HfSe2/In2S3 heterobilayer with polar α-In2Se3-type In2S3, 1×1 on 1×1 cells, the polar layer strained to fit, as the polar layer's dipole switches from away from HfSe2 to toward it / optB86b-vdW (remark: not checked against measurements; rough, as the gap is nearly or fully closed; sensitive to the choice of valence shells) / area-normalized energy change 0.75 meV/Å^2
GaSe-prototype InTe (one layer) over a polar α-In2Se3-prototype Ga2Se3 monolayer, √3×√3 on 2×2 cells, rotated by 30°, the polar layer strained to fit, as the polar layer's dipole switches from away from GaSe-type InTe to toward it / rev-vdW-DF2 (remark: not checked against measurements; sensitive to the choice of valence shells) / area-normalized energy change 1.05 meV/Å^2